Computed values

| crystal | symmetry | method | remark | result |
|---|---|---|---|---|
| ordered Mo3Ga0.5Al0.5 | Pm-3, no. 200 | DFT-r2SCAN | metallic, and in good metals electrons carry most of the heat | bulk modulus divided by modulus of rigidity 1.86; vl 6.67 km s⁻¹; vt 3.73 km s⁻¹; mean sound speed 4.15 km s⁻¹; Debye characteristic temperature 500 K; minimum lattice contribution to the thermal conductivity 1.3 W/(m K) |
| PuI2F4 | P-1, no. 2 | DFT-HSE06 | - | calculated VBM–CBM gap 0.0 eV |
| Cs2UI6 | Fm-3m, no. 225 | r²SCAN+U shifted to the HSE06 gap | - | 589 nm absorption coefficient due to k-conserving transitions 0.00 per μm; ideal solar cell efficiency for a 0.5 μm thick absorber with direct absorption only 9.4 % |
| Ga2Se3 | I4_1md, no. 109 | r²SCAN+rVV10 | - | average Ga Bader charge 1.06 e; average Se Bader charge -0.71 e |
| Sr2TbPaS6 | P21/c | r²SCAN+rVV10 | - | hole effective mass mh* at 4° from the (001) normal 1.1 mₑ; hole effective mass along the b axis 5.8 mₑ; hole effective mass at 4 degrees from the crystallographic a direction 6.6 mₑ |
| WMoTeSe2S | P3m1, no. 156 | r²SCAN+rVV10 | - | average Bader volume of W 15.1 Å3; average Bader volume of Mo 13.6 Å3; average Bader volume of Te 27.2 Å3; average Bader volume of Se 24.2 Å3; average Bader volume of S 22.4 Å3 |
| Ag5Au2In | Pbam, no. 55 | DFT-r2SCAN | - | real dielectric function ε1(633 nm) -16; imaginary part of the dielectric function at 633 nm 8.3 |
| Sr2Ni4GeP3 | P4mm | DFT-r2SCAN | - | average Sr Bader charge 1.41 e; average Ni Bader charge -0.01 e; average Ge Bader charge -0.34 e; average P Bader charge -0.81 e |
| Ni2CuGa2 | P4/mbm, no. 127 | DFT-r2SCAN | - | average volume per atom 12 Å3/atom |
| Rb3In3RuO8 | R-3m, no. 166 | DFT-HSE06 | - | calculated minimum direct energy gap 2.10 eV |
| CdBeSe2 | I-42d, no. 122 | DFT-r2SCAN | - | rate of change of the band gap with pressure 53.3 meV/GPa; calculated dE_g/d ln V -3.39 eV; calculated aV (lowest direct gap) -3.39 eV; inverse volume compressibility 63.5 GPa |
| HfFeRuGa | I-4m2, no. 119 | DFT-r2SCAN | - | N(EF) 0.18 per eV per atom |
| CeZr2N4 | R-3m, no. 166 | DFT-r2SCAN | - | Vzz at the Ce nucleus 17.3 ×10²¹ V/m²; EFG asymmetry parameter η at the Ce site 0.00; Vzz at the Zr nucleus 7.70 ×10²¹ V/m²; EFG asymmetry parameter η at the Zr site 0.00; unsigned quadrupole coupling constant (QCC) of Zr 32.8 MHz; highest-frequency Zr NQR line 9.83 MHz |
| Ba6Pb2NF | Fm-3m | r²SCAN+rVV10 | - | Vzz at the F nucleus 0.00 ×10²¹ V/m² |
| FeRuSb4 | P2/m, no. 10 | DFT-r2SCAN | - | highest spin moment in any atom-centred sphere 1.68 μB |
| Ga2AmCl8 | P2/c | r²SCAN+rVV10 | - | 3p orbital population per Cl atom (occupied states) 5.3; chlorine 3p band centre (filled states only, valence band top at zero) -5.17 eV |
| C10H18MnN2O8 | P2_1/c, no. 14 | r²SCAN+rVV10 shifted to the HSE06 gap | - | n(0) 1.62; electronic contribution to the dielectric constant 2.63; refractive index at 589 nm 1.65; long-wavelength Δn 0.161; 589 nm birefringence 0.178; V-number 29 |
| ScZr4Ti | P-1, no. 2 | DFT-r2SCAN | - | average Bader volume of Sc 14.5 Å3; average Bader volume of Zr 25.6 Å3; average Bader volume of Ti 18.8 Å3 |
| HfIr6Zn5 | Cmmm | DFT-r2SCAN | - | reflectance (λ = 450 nm) 46 %; reflectance (λ = 550 nm) 46 %; reflectance (λ = 633 nm) 46 %; reflectance (λ = 650 nm) 46 % |
| U3Np2P2 | C2/m, no. 12 | DFT-r2SCAN | - | Vzz at the P nucleus 2.53 ×10²¹ V/m²; EFG asymmetry parameter η at the P site 0.57 |
| Na2TlGdO4 | Fmmm, no. 69 | DFT-r2SCAN | - | conduction-band effective mass along a 0.34 mₑ; b-axis electron effective mass 0.37 mₑ; electron m* (∥ c) 0.44 mₑ |
| (H3O)2SiF6·2H2O | P2_1/c, no. 14 | r²SCAN+rVV10 shifted to the HSE06 gap | - | energy at which direct absorption first reaches 1 per micrometre 9.23 eV; calculated excess of the optical onset over the energy gap 0.45 eV; energy at which direct absorption first reaches 10 per micrometre 10.18 eV; 589 nm absorption coefficient due to k-conserving transitions 0.00 per μm; ideal solar cell efficiency for a 0.5 μm thick absorber with direct absorption only 0.0 % |
| YHfAu4 | P4/mmm | DFT-r2SCAN | - | smallest gold–gold separation d_min 2.83 Å; shortest Hf–Au distance 2.88 Å; shortest Y–Au distance 3.00 Å |
| K3TaO4 | Fmm2, no. 42 | DFT-r2SCAN | - | formation energy from the elements -2.4 eV/atom |